{"compound": "δ-Pd2Al3", "space_group": "P-3m1", "system": "Sb substituting for Pd, 1 in 12", "method": "GGA-PBEsol", "near-Fermi-level density of states (DOS, window half-width ≈ 0.4 eV) [states/eV per atom]": 0.219}